compound; symmetry; system; method; remark; result
tetragonal ordered Ga0.2Al0.8P; I-4m2; -; TPSS; doubtful; average electron effective mass 0.33 m_0
rhombohedral Sn2CGe; R3m; -; DFT-r2SCAN; -; E_form 0.63 eV per atom
NaBeP; P-6m2; -; PBEsol on HSE06 bands+SOC; -; "mean mobility of electrons over crystal directions at 300 K 80.38 cm²/Vs; electron mobility perpendicular to the c axis at 300 K 89.63 cm²/Vs; μn (∥ c, T = 300 K) 61.88 cm²/Vs; Tr(μh)/3 at T = 300 K 65.55 cm²/Vs; 300 K ab-plane hole mobility μh 60.98 cm²/Vs; c-axis hole mobility at 300 K 74.68 cm²/Vs"
tetragonal HfRhPtSi; I-4m2; on the lattice of HfRhPtAl; DFT-r2SCAN; -; "N(E) within ~0.2 eV of EF 0.944 states/eV per atom; mean Fermi speed 2.173 10⁵ m/s; intraband plasma frequency ωp (isotropic average) 3.531 eV; product of resistivity and electron mean free path, averaged over directions 10.61 10⁻¹⁶ Ω m²; out-of-plane (c-axis) ρλ product 9.844 10⁻¹⁶ Ω m²"
irarsite (IrAsS); P2_13; -; DFT-r2SCAN; -; calculated energy band gap 1.89 eV
InAl4AsSb4; R3m; -1.5% uniaxial strain along [11-20]; DFT-r2SCAN; -; "unit-cell parameter a 4.351 angstrom; cell parameter along the c axis 53.52 angstrom; mass density 4.501 g/cm³; mean distance to the closest neighbouring atom 2.620 angstrom; min. Sb–1NN distance 2.653 angstrom; longest Sb bond length in the first coordination shell 2.815 angstrom"
rhombohedral MgGeS3; R-3; -; MACE-MPA-0 (machine-learned potential); -; volume per atom 19.4 Å³/atom
Ti2PdPtGe2; P-4m2; -; RPA@r2SCAN; -; TiPtGe–TiPdGe mixing energy (F-43m endmembers as reference) 5.197 meV atom⁻¹